Simulation summary

Crystal  Case  Theory  Remark  Thermodynamic transition level ε(+1/-1) relative to the valence band maximum of amorphous InGa3Zn2O8 [eV]
Ga on Hf's site near the interface of amorphous HfO2 on amorphous InGa3Zn2O8  1.9 Å into the amorphous HfO2 from interface 1, at a site bonded to 6 O  r²SCAN  one site in one model; involves a charge at which the stack's own anions bond to each other; not converged with the cell's size; the same calculation in HSE06 missed its lab check  0.92